Computed values

When tetrakis(ethylmethylamido)hafnium adsorbed on bare Pt(111) (1.07 nm² cell, gas at 10 Pa) is calculated with transition-state theory on optB88-vdW//r²SCAN+rVV10 (remark: not checked against measurements; crowded by its periodic images; its electronic state is in doubt), the log10 of the equilibrium fractional coverage by the intact molecule, ignoring reactions (250 °C) is 0.0.